Task: estimate the anisotropic Eliashberg theory in r2SCAN result for Zr5Ni4P4 [I4/m, no. 87].
Answer: superconducting temperature by anisotropic Eliashberg theory in r2SCAN, with any correction for spin-orbit coupling 0.1 K

Q: What does anisotropic Eliashberg theory in r2SCAN give for Cs2Ag [P2_1/m, no. 11] (spin-orbit: if heavy)?
A: The superconducting temperature by anisotropic Eliashberg theory in r2SCAN, with any correction for spin-orbit coupling is 0.0 K.

Task: estimate the anisotropic Eliashberg theory in r2SCAN result for LiAgGe [P6_3/mmc, no. 194] (spin-orbit: if heavy).
Answer: superconducting temperature by anisotropic Eliashberg theory in r2SCAN, with any correction for spin-orbit coupling 3.5 K

Q: What does anisotropic Eliashberg theory in r2SCAN give for Sc7S8 [Fm-3m] (spin-orbit: if heavy)?
A: The superconducting temperature by anisotropic Eliashberg theory in r2SCAN, with any correction for spin-orbit coupling is 0.7 K.

Q: What does anisotropic Eliashberg theory in r2SCAN give for Y2CuSi3 [P-6m2] (spin-orbit: if heavy)?
A: The superconducting temperature by anisotropic Eliashberg theory in r2SCAN, with any correction for spin-orbit coupling is 0.9 K.

Q: What does anisotropic Eliashberg theory in r2SCAN give for Li3Pd2H7 [I4/mmm] (spin-orbit: if heavy)?
A: The superconducting temperature by anisotropic Eliashberg theory in r2SCAN, with any correction for spin-orbit coupling is 1.3 K.

Q: What does anisotropic Eliashberg theory in r2SCAN give for Li3BO [R-3m, no. 166] (spin-orbit: if heavy)?
A: The superconducting temperature by anisotropic Eliashberg theory in r2SCAN, with any correction for spin-orbit coupling is 31.1 K.

Task: estimate the anisotropic Eliashberg theory in r2SCAN result for CaC6 [P6/mmm, no. 191] (spin-orbit: if heavy).
Answer: superconducting temperature by anisotropic Eliashberg theory in r2SCAN, with any correction for spin-orbit coupling 19.9 K

Task: estimate the anisotropic Eliashberg theory in r2SCAN result for LiAg2Ge [Fm-3m, no. 225] (spin-orbit: if heavy).
Answer: superconducting temperature by anisotropic Eliashberg theory in r2SCAN, with any correction for spin-orbit coupling 0.7 K

Q: What does anisotropic Eliashberg theory in r2SCAN give for Sc3GaO [Pm-3m, no. 221] (spin-orbit: if heavy)?
A: The superconducting temperature by anisotropic Eliashberg theory in r2SCAN, with any correction for spin-orbit coupling is 0.4 K.

Q: What does anisotropic Eliashberg theory in r2SCAN give for Ru5Si3 [Pbam, no. 55] (spin-orbit: if heavy)?
A: The superconducting temperature by anisotropic Eliashberg theory in r2SCAN, with any correction for spin-orbit coupling is 5.1 K.

Task: estimate the anisotropic Eliashberg theory in r2SCAN result for TiMo2C2 [Cmcm].
Answer: superconducting temperature by anisotropic Eliashberg theory in r2SCAN, with any correction for spin-orbit coupling 18.9 K

Task: estimate the anisotropic Eliashberg theory in r2SCAN result for K3La2AsS2 [R-3m] (spin-orbit: if heavy).
Answer: superconducting temperature by anisotropic Eliashberg theory in r2SCAN, with any correction for spin-orbit coupling 0.0 K

Q: What does anisotropic Eliashberg theory in r2SCAN give for Ti3NbN4 [P63/mmc] (spin-orbit: if heavy)?
A: The superconducting temperature by anisotropic Eliashberg theory in r2SCAN, with any correction for spin-orbit coupling is 17.6 K.

Q: What does anisotropic Eliashberg theory in r2SCAN give for Al3B [R-3m, no. 166] (spin-orbit: if heavy)?
A: The superconducting temperature by anisotropic Eliashberg theory in r2SCAN, with any correction for spin-orbit coupling is 0.6 K.

Q: What does anisotropic Eliashberg theory in r2SCAN give for Mo2TcSi [P4_2/mmc, no. 131] (spin-orbit: if heavy)?
A: The superconducting temperature by anisotropic Eliashberg theory in r2SCAN, with any correction for spin-orbit coupling is 3.8 K.